[DFT (r2SCAN)] Co (Fm-3m), C-H pair (interstitial C and interstitial H), 108-site supercell, 4.98 Å apart, sharing no host neighbours, C beside 6 Co, H beside 6 Co: magnetic moment of C = 0.15 μB, magnetic moment of H = 0.02 μB